Calculated properties

We ran r²SCAN on an O atom (bonded to 1 In and 2 Ga; 2.51 Å from the defect) at an O vacancy holding one H (charge -1; as H on metal; the missing O was bonded to 2 In, 1 Ga and 1 Zn; nearest metals Zn at 1.8 Å, In at 1.8 Å, Ga at 1.9 Å, In at 2.7 Å and Ga at 3.3 Å) in amorphous phase of InGaZnO4 (270 K/ps quench) (remark: not checked against measurements; a learned potential made the glass; it may ionize in a larger cell; metals trap two of the electrons, and in HSE06 such forms are almost never as stable as charge +1; includes a lasting rearrangement of the glass; without the cell's charged background, about 0.2 eV higher per unit of positive charge; with the core hole its sign may differ) and found that its initial-state chemical shift of the O 1s binding energy from its mean in the defect-free film is 0.03 eV and its initial-state ΔBE(O 1s) vs. the same atom without the defect is -0.15 eV.

We ran r²SCAN on an O atom (bonded to 1 Ga and 3 Zn; 3.97 Å from the defect) at interstitial H (charge +1; as a hydroxyl; nearest metals Zn at 2.3 Å, Zn at 2.4 Å, Zn at 2.4 Å, In at 2.5 Å and Zn at 2.6 Å) in amorphous mixed oxide of indium, gallium and zinc in the atomic proportions 1:1:4 (remark: not checked against measurements; a learned potential made the glass; includes a lasting rearrangement of the glass; without the cell's charged background, about 0.2 eV higher per unit of positive charge; with the core hole its sign may differ) and found that its initial-state chemical shift of the O 1s binding energy from its mean in the defect-free film is -0.03 eV and its initial-state ΔBE(O 1s) vs. the same atom without the defect is 0.06 eV.

When an O atom (bonded to 1 In and 2 Ga; 3.18 Å from the defect) at interstitial H (charge +1; as a hydroxyl; nearest metals Ga at 2.4 Å, In at 2.5 Å, Ga at 2.5 Å, In at 2.6 Å and In at 3.3 Å) in amorphous In-Ga oxide (In:Ga = 3:1) is calculated with r²SCAN (remark: not checked against measurements; a learned potential made the glass; without the cell's charged background, about 0.2 eV higher per unit of positive charge; with the core hole its sign may differ), the initial-state chemical shift of the O 1s binding energy from its mean in the defect-free film is -0.12 eV and the initial-state ΔBE(O 1s) vs. the same atom without the defect is 0.06 eV.

When an O atom (bonded to 4 In; 2.96 Å from the defect) at interstitial H (charge +1; as a hydroxyl; nearest metals In at 2.7 Å, In at 2.7 Å, In at 2.9 Å, Ga at 2.9 Å and In at 3.0 Å) in amorphous In-Ga oxide (In:Ga = 1:1) is calculated with r²SCAN (remark: not checked against measurements; a learned potential made the glass; without the cell's charged background, about 0.2 eV higher per unit of positive charge; with the core hole its sign may differ), the initial-state chemical shift of the O 1s binding energy from its mean in the defect-free film is 0.76 eV and the initial-state ΔBE(O 1s) vs. the same atom without the defect is 0.02 eV.

We ran r²SCAN on an O atom (bonded to 4 Ga; 2.87 Å from the defect) at an O vacancy (charge 0; the missing O was bonded to 2 Ga; nearest metals Ga at 1.3 Å, Ga at 1.6 Å, Ga at 3.0 Å, Ga at 3.5 Å and Ga at 3.7 Å) in am-Ga2O3 (remark: not checked against measurements; a learned potential made the glass; includes a lasting rearrangement of the glass; with the core hole its sign may differ) and found that its initial-state chemical shift of the O 1s binding energy from its mean in the defect-free film is 0.14 eV and its initial-state ΔBE(O 1s) vs. the same atom without the defect is -0.24 eV.

When an O atom (bonded to 1 In, 1 Ga and 1 Zn; to 1 In, 1 Ga and 2 Zn without the defect; 3.25 Å from the defect) at interstitial H (charge -1; as a hydroxyl; nearest metals Ga at 2.4 Å, In at 2.6 Å, Zn at 2.9 Å, Ga at 3.1 Å and Ga at 3.3 Å) in amorphous In-Ga-Zn oxide (In:Ga:Zn = 1:1:2) is calculated with r²SCAN (remark: not checked against measurements; a learned potential made the glass; metals trap two of the electrons, and in HSE06 such forms are almost never as stable as charge +1; includes a lasting rearrangement of the glass; without the cell's charged background, about 0.2 eV higher per unit of positive charge; with the core hole its sign may differ), the initial-state chemical shift of the O 1s binding energy from its mean in the defect-free film is -0.06 eV and the initial-state ΔBE(O 1s) vs. the same atom without the defect is -0.43 eV.

We ran r²SCAN on an O atom (bonded to 2 In and 1 Ga; 3.68 Å from the defect) at interstitial H (charge -1; as H on metal; nearest metals In at 1.8 Å, Ga at 2.6 Å, Zn at 2.7 Å, Zn at 2.7 Å and In at 2.7 Å) in amorphous mixed oxide of indium, gallium and zinc in the atomic proportions 2:1:1 (remark: not checked against measurements; a learned potential made the glass; usually not the lowest form at this charge; includes a lasting rearrangement of the glass; without the cell's charged background, about 0.2 eV higher per unit of positive charge; with the core hole its sign may differ) and found that its initial-state chemical shift of the O 1s binding energy from its mean in the defect-free film is -0.07 eV and its initial-state ΔBE(O 1s) vs. the same atom without the defect is 0.02 eV.

We ran r²SCAN on an O atom (bonded to 2 Ga and 1 Zn; 2.75 Å from the defect) at interstitial H (charge -1; as H on metal; nearest metals In at 1.8 Å, Ga at 2.7 Å, Ga at 2.7 Å, Zn at 2.8 Å and Zn at 2.9 Å) in amorphous mixed oxide of indium, gallium and zinc in the atomic proportions 1:3:2 (remark: not checked against measurements; a learned potential made the glass; usually not the lowest form at this charge; without the cell's charged background, about 0.2 eV higher per unit of positive charge; with the core hole its sign may differ) and found that its initial-state chemical shift of the O 1s binding energy from its mean in the defect-free film is 0.32 eV and its initial-state ΔBE(O 1s) vs. the same atom without the defect is -0.13 eV.